Compound & Space group & Method & Remark & Result \\
\hline
Sc2Zr3N4 & P-3m1 & DFT-r2SCAN & the magnetic order is undecided & maximum on-site magnetic moment 0.06 μ_B; J_s 0.04 T; absolute spin polarisation at the Fermi level 30 % \\
Sr2Ti6O13 & C2/m & DFT-r2SCAN & - & maximum on-site magnetic moment 0.26 μ_B; J_s 0.00 T; energy gain of the FM state over the most stable alternative spin configuration -21 meV per magnetic atom \\
InMoO4 & Cmmm & DFT-r2SCAN & the magnetic order is undecided & maximum on-site magnetic moment 0.54 μ_B; J_s 0.16 T; energy gain of the FM state over the most stable alternative spin configuration 1 meV per magnetic atom \\
NiTiTeO6 & P312 & r2SCAN+U & - & maximum on-site magnetic moment 1.76 μ_B; J_s 0.00 T; energy gain of the FM state over the most stable alternative spin configuration -4 meV per magnetic atom \\